formula & space group & system & theory & remark & result \\
\hline
Co1 La2 Rh1 Sr2 & Amm2, no. 38 & 1 + 1 superlattice & AM05 & - & density of states within about 0.4 eV of the Fermi level 0.988 states/eV per atom \\
Ir1 Ni1 P2 Ta2 & P2$_{1}$/m, no. 11 & 4 + 4 superlattice & MACE-MPA-0 (machine-learned potential) & - & volume 14 Å³ per atom \\
γ-TiAl & P4/mmm & - & r2SCAN+SOC & - & density of states within about 0.4 eV of the Fermi level 0.813 states/eV per atom \\
Mg3 S2 Te2 Zn1 & Pmm2, no. 25 & - & DFT-PBEsol & doubtful & hole mass (harmonic mean over directions) 0.550 m_e \\